Computed values

wurtzite InN, Ti at the In position (Ti_In) / DD-RSH-CAM / distance from the Ti atom to its nearest neighbour, N (charge +1): 1.94 Å / displacement of the Ti atom from the lattice site (charge +1): 0.01 Å
amorphous In-Zn oxide (In:Zn = 1:1), O atom (neighbours Zn at 1.93 Å (which has 4 O), Zn at 1.96 Å (4 O), Zn at 2.01 Å (4 O), In at 2.22 Å (6 O)), defect-free, quenched sample 3 / LAK ΔSCF on r2SCAN geometries (remark: not checked against measurements; a learned potential made the glass) / core-level O 1s binding-energy shift (relative to its element's mean in the defect-free film): -0.17 eV
beta-Ga2O3 (space group #12), Hg at the Ga position (Hg_Ga), lowest-energy configuration for each charge state / HSE06 (remark: the supercell may bias an open shell's anisotropy; not checked against measurements) / change in formation energy at a hydrostatic volume change of -1.5% (charge +1, Fermi level at the valence band top): 162 meV / change in formation energy at a hydrostatic volume change of +1.5% (charge +1, Fermi level at the valence band top): -160 meV / change in formation energy at -2% biaxial strain in the (001) plane (charge +1, Fermi level at the valence band top): 290 meV / change in formation energy at +2% biaxial strain in the (001) plane (charge +1, Fermi level at the valence band top): -217 meV / change in formation energy at -1% strain under uniaxial stress along [100] (charge +1, Fermi level at the valence band top): 18 meV / change in formation energy at +1% strain under uniaxial stress along [100] (charge +1, Fermi level at the valence band top): -17 meV
the reactant complex of the gas-phase reaction MoCl5 + Si(OCH3)(OSiH3)3 → Mo(OSi(OSiH3)3)Cl4 + CH3Cl, doublet; second reactant: a molecular model of a methoxy group; surface modeled: silica / PBE0-D3(BJ)//ωB97X-D3(BJ) (remark: not checked against measurements) / enthalpy at 298 K relative to the separated reactants: -61.4 kJ/mol